First-principles data

InGaZnO4 (amorphous, low density, 4.75 g/cm³), O atom (bonded to 1 In, 1 Ga and 1 Zn; 2.91 Å from the defect) at an O vacancy holding two H (charge +2; as one H on metal and a hydroxyl; the missing O was bonded to 2 In, 1 Ga and 1 Zn; nearest metals Ga at 1.9 Å, In at 2.2 Å, In at 2.6 Å, Zn at 2.6 Å and Zn at 3.5 Å) by LAK on r²SCAN geometries (remark: such values missed their lab check; a learned potential made the glass) -> quadrupole coupling C_Q of ¹⁷O 6.01 MHz
amorphous SiO2 with 4.1×10¹⁴ OH/cm², reaction APTES → SiC9H23NO3(H)* (in which the surface's O-H bond parts, with what it took from the surface in brackets; APTES = (3-aminopropyl)triethoxysilane), 1.45 nm² surface unit cell, gas-phase pressure of 10 Pa by transition-state theory on ωB97M-V//r²SCAN+rVV10 (remark: r2SCAN+rVV10 missed its lab check on sticking probabilities; no saddle was found; one patch of a glass that a learned potential made; the slab has a lower form) -> log10 of the forward rate per site in s⁻¹, ignoring the reverse reaction (250 °C) 4.2
Si–Si bond scission by HF2⁻ in water for the silicon model cluster Si(OH)2F–SiH3, 3 extra explicit H2O, [etchant] = 1 M, associative pathway by PBE0-D3(BJ)/SMD//B3LYP-D4 (remark: this method missed its lab check) -> Gibbs energy barrier at 25 °C (largest rise from the reactants or any minimum reached first) 66.7 kJ/mol, log10 of the Eyring rate per bond in s⁻¹ (25 °C, 1 mol/L of etchant) 1.1
amorphous HfO2 with 6.7×10¹⁴ OH/cm², reaction O-H* + Ru(tmm)(CO)3 → O-Ru(CO)3(tmm·H)* (Ru(tmm)(CO)3 = tricarbonyl(trimethylenemethane)ruthenium) at a full inhibitor layer of butanethiol (bound by BuSH + OH* → C4H9S* + H2O; 3.3 per nm²), 1.19 nm² surface unit cell, gas-phase pressure of 10 Pa by transition-state theory on r²SCAN+rVV10 (remark: not checked against measurements; from a constrained structure, not a true saddle; one patch of a glass that a learned potential made; the product can fall back, so it assumes a further step that takes 1 s; the true top may be higher; with estimated vibrations) -> log10 of the net rate per site in s⁻¹, ignoring competing reactions (150 °C) -25.7, log10 of the net rate per site in s⁻¹, ignoring competing reactions (250 °C) -23.5, log10 of the net rate per site in s⁻¹, ignoring competing reactions (350 °C) -22.1
breaking of the Si-Ge bond in a cluster model of SiGe, Si(GeH3)3-GeH3, on reaction with F⁻ in the aqueous phase, 3 extra explicit H2O, [etchant] = 1 M, associative pathway by ωB97M-V/C-PCM//B3LYP-D4 (remark: this method missed its lab check) -> Gibbs energy of the reactant complex relative to the separated reactants (25 °C) 43.8 kJ/mol, Gibbs energy of the first transition state relative to the separated reactants (Si-F forms, 25 °C) 60.4 kJ/mol, Gibbs energy of the first intermediate relative to the separated reactants (adduct, 25 °C) 50.0 kJ/mol, Gibbs energy of the second intermediate relative to the separated reactants (with the bond broken and a new group on the center, 25 °C) 81.0 kJ/mol, Gibbs energy of the third transition state relative to the separated reactants (Si-O forms and H transfer, 25 °C) 93.9 kJ/mol, Gibbs energy of the product complex relative to the separated reactants (25 °C) -9.2 kJ/mol
adsorbate-free Si(100) with buckled Si-Si dimers in a p(2×2) arrangement, S atom (in OS; bonded to O, and to Si of the surface) of reacted SOCl2 (split into OS (on Si) and 2 × Cl (on Si)), adsorption density 0.85 nm⁻² by r²SCAN ΔSCF on r²SCAN+rVV10 geometries (remark: not checked against measurements; other products may be lower) -> initial-state part of the S 2p3/2 shift (relative to S bonded to O and 2 Cl in gaseous SOCl2) -3.74 eV
one Rh atom on free-standing monolayer h-BN with a four-atom hole (one N and its three neighbours) by r²SCAN+rVV10 (remark: not checked against measurements; the atom falls into the opening, which then holds it; leaving the opening costs more) -> barrier to pass through the sheet from where it lands 0.00 eV
zinc- and molybdenum-codoped wurtzite AlN, with 6.25% and 2.08% of cation sites occupied, respectively, fully relaxed, single Al44Zn3MoN48 SQS by r²SCAN+rVV10 -> longitudinal sound speed along c at open circuit 10.33 km/s
rock-salt GaN co-doped with 16.7 at.% Zn and 16.7 at.% Zr (cation basis), fully relaxed, single Ga32Zn8Zr8N48 SQS by HSE06 on r²SCAN+rVV10 geometries (remark: this method missed its lab check) -> theoretical band gap (counting any defect levels) 2.70 eV
amorphous-phase ZrSiO4, reaction Si-O + H2O → Si-OH + H-O of one molecule with one Si-O bond, lowest among the bonds of this kind examined by rev-vdW-DF2 on r²SCAN+rVV10 geometries (remark: the same calculation in r2SCAN+rVV10 missed its lab check on reaction energies; a learned potential made the glass; the search is unsure in glasses with a metal; the attacked bond doesn't fully break) -> reaction energy (from the free gas and the empty glass, negative if favourable) -0.82 eV
gaseous AlPh, name: phenylaluminium by ωB97M-V//ωB97X-D3(BJ) (remark: not checked against measurements) -> adiabatic ionization energy 7.57 eV
body-centered cubic molybdenum, substitutional Sb impurity by GGA-PBEsol (remark: this method missed its lab check) -> isotropic principal value of the elastic dipole (positive if it expands the crystal) 6.3 eV
amorphous Al2O3 surface at a coverage of 7.2 F atoms per nm², F atom (bonded to B) of intact adsorbed BF3, adsorption density 0.90 nm⁻² by r²SCAN ΔSCF on r²SCAN+rVV10 geometries (remark: not checked against measurements; one small patch, and a learned potential made the glass; the surface is metastable, as it has a lower form; a bond of the surface opens) -> core-level F 1s binding-energy shift (relative to F bonded to B in gaseous BF3) -2.10 eV, initial-state part of the F 1s shift (relative to F bonded to B in gaseous BF3) -0.84 eV, final-state (screening) part of the F 1s shift (relative to F bonded to B in gaseous BF3) -1.26 eV
the Si vacancy on Si-terminated C40 TaSi2(10-11), top atoms shifted to the lowest form found in the cut's own cell by PBEsol + transition-state theory with r²SCAN vibrations (remark: the same calculation in r2SCAN missed its lab check on pure metals' adatoms; its lowest form is 2 × Si vacancy plus Si adatom; a lower path may exist) -> log10 of the defect's own diffusion coefficient in cm²/s at 300 °C (along [010]) -11.6, log10 of the surface mass-transport diffusivity δD in cm³/s at 100 °C (along [010], stoichiometric crystal) -31.7, log10 of the surface mass-transport diffusivity δD in cm³/s at 300 °C (along [010], stoichiometric crystal) -24.1, log10 of the surface mass-transport diffusivity δD in cm³/s at 400 °C (along [010], stoichiometric crystal) -22.0
clean TiN(100) surface, bis(tert-butylimido)bis(dimethylamido)molybdenum adsorbed on a full inhibitor layer of acetylacetone (enol) (bound by Hacac → C5H7O2* + ½ H2; 3.4 per nm²), 1.78 nm² surface unit cell by transition-state theory on r²SCAN+rVV10 (remark: not checked against measurements; its electronic state is in doubt; with estimated vibrations) -> Arrhenius activation energy of molecular desorption (250 °C) 0.70 eV, log10 of the prefactor of molecular desorption in s⁻¹ (250 °C) 19.7, log10 of the rate constant of molecular desorption in s⁻¹ (150 °C) 11.4, log10 of the rate constant of molecular desorption in s⁻¹ (250 °C) 13.0
clean Ge(001)-2×1, reaction Si2H6(g) → Si2H5* + H* (dissociative adsorption) at the two atoms of one dimer (bare Ge and bare Ge), 2.56 nm² cell by r²SCAN+rVV10 -> Si-Ge distance at the transition state (a bond that the reaction forms) 2.76 Å, H-Ge distance at the transition state (a bond that the reaction forms) 1.68 Å, Si-H distance at the transition state (a bond that the reaction breaks) 1.76 Å, lower bound on the transition state's imaginary frequency 213 cm-1
β-Ga2O3 (C2/m) with substitutional Mo_Ga at a concentration of 3.2×10²¹ cm⁻³ (8.33% of Ga sites), periodically repeated neutral dopants, site with 6 O neighbors, r2SCAN lattice constants of the pristine host, no SOC by TASK on r²SCAN geometries (remark: not checked against measurements) -> share of the conduction band edge on Mo 1.7 %, spin splitting of the conduction band edge (minority minus majority) 0.091 eV
gas-phase reaction SnH(NMe2)3 → SnH(NMe2)2 + NMe2 by PBE0-D3(BJ) -> Sn-N distance to the leaving ligand in the reactant 2.024 Å, total Wiberg-Mayer bond order to the leaving ligand 0.79, relaxed force constant of the bond that breaks 258 N/m, Bader charge on the leaving ligand in the reactant -0.55 e, electronic dissociation energy to unrelaxed fragments 259 kJ/mol
non-crystalline In–Ga–Zn oxide with [In]:[Ga]:[Zn] = 4:1:1, In atom (bonded to 5 O at 2.00 to 2.25 Å), defect-free, melt-quenched sample 3 by r²SCAN with semicore states (remark: such values missed their lab check, which had only other elements; a learned potential made the glass; the sign means little, as η is near 1) -> quadrupole coupling C_Q of ¹¹⁵In -155 MHz
SF4/(2×2)-O/Ru(0001) with a quarter monolayer of hcp-site O, not dissociated, surface concentration 0.99E14 cm-2 by rev-vdW-DF2 (remark: not checked against measurements; at best metastable, as a reacted form is lower in r2SCAN+rVV10; a bond of the surface opens) -> adsorption energy (negative if bound) -0.70 eV
cubic copper (Fm-3m, #225), Sn solute atom at the (111) surface, (557) vicinal, no reconstruction, ⟨110⟩/{100} steps, terrace width 12.4 Å, Sn terrace adatom (hcp hollow), Sn–Sn separation 7.6 Å along the step direction by GGA-PBEsol (remark: not checked against measurements; on a coarse k-mesh) -> energy above its best site as an adatom on the terrace 0.00 eV
gaseous MgCl(NCO), name: chloro(isocyanato)magnesium by CCSD(T)//ωB97X-D3(BJ) (remark: not checked against measurements) -> vertical ionization energy 10.86 eV, adiabatic ionization energy 10.59 eV, vertical electron affinity 0.51 eV, adiabatic electron affinity 1.18 eV, anion vertical detachment energy 1.99 eV
β-silicon nitride (P6_3/m, #176), Si-on-N antisite defect, charge +2, spin 1/2, on the N site with 3 Si at a mean 1.73 Å, about C1 symmetry, nucleus: Si with 3 N at 1.68 to 1.70 Å and 1 Si at 2.33 Å, 2.33 Å from the atom with the most spin by PBEsol on HSE06 geometries -> net spin on the atom (in its Voronoi cell) 0.139 electrons
Ir2 cluster adsorbed on monolayer MoS2, adsorption only, no surface reaction by rev-vdW-DF2 (remark: the same calculation in r2SCAN+rVV10 missed its lab check; rests on an intact structure that is metastable against reacting with the surface) -> energy of the heaped or upright form less the flat-lying form 0.85 eV